When a neutral Cu interstitial in K4RhO5 (space group I4) (30-atom cell) is calculated with r²SCAN, the maximum atomic displacement in the host lattice is 0.864 Å.
When the point defect Cu$_{\mathrm{i}}^{0}$ in K$_2$YSbS$_4$ (space group P2/m, No. 10) (supercell of 32 atoms) is calculated with r²SCAN, the maximum atomic displacement in the host lattice is 1.153 Å.
We ran r²SCAN on the point defect V$_{\mathrm{Ga}}^{0}$ in Ga$_2$SiTe (space group I$\bar{4}$2d, No. 122) (supercell of 64 atoms) and found that its maximum atomic displacement in the host lattice is 0.736 Å.
We ran r²SCAN on the point defect C$_{\mathrm{i}}^{0}$ in Mg$_3$Y$_3$IrAgCu (space group P3, No. 143) (supercell of 27 atoms) and found that its maximum atomic displacement in the host lattice is 0.252 Å.
When the point defect N$_{\mathrm{Cr}}^{0}$ in NbCrN (space group P4/nmm, No. 129) (supercell of 24 atoms) is calculated with r²SCAN, the maximum atomic displacement in the host lattice is 0.190 Å.
We ran r²SCAN on a neutral H interstitial in MgZrTa2O8 (space group P2) (24-atom cell) and found that its maximum atomic displacement in the host lattice is 0.187 Å.
We ran r2SCAN+D3(BJ) on the point defect Te$_{\mathrm{i}}^{0}$ in ordered HfSe$_{1.75}$Te$_{0.25}$ (space group P3m1, No. 156) (supercell of 36 atoms) and found that its maximum atomic displacement in the host lattice is 0.799 Å.
When the point defect V$_{\mathrm{Ga}}^{0}$ (site 2 of 8) in Ga$_8$N$_3$P$_3$Sb$_2$ (space group Pm, No. 6) (supercell of 32 atoms) is calculated with PBEsol, the maximum atomic displacement in the host lattice is 1.019 Å.
When the point defect V$_{\mathrm{Ba}}^{0}$ (site 1 of 2) in Ba$_3$SiO (space group Imma, No. 74) (supercell of 30 atoms) is calculated with r²SCAN, the maximum atomic displacement in the host lattice is 0.282 Å.
We ran r²SCAN on a neutral O vacancy (next to 1 Sn) in Ba4SrSn3O12 (space group Im-3m) (40-atom cell) and found that its maximum atomic displacement in the host lattice is 0.283 Å.
When a neutral Ta-on-Mo antisite (site 5 of 5) in TaWMo5 (space group I4mm) (35-atom cell) is calculated with r²SCAN, the maximum atomic displacement in the host lattice is 0.025 Å.
When the point defect Sb$_{\mathrm{i}}^{0}$ in Ti$_6$CSb$_2$ (space group P$\bar{6}$2m, No. 189) (supercell of 27 atoms) is calculated with r²SCAN, the maximum atomic displacement in the host lattice is 1.865 Å.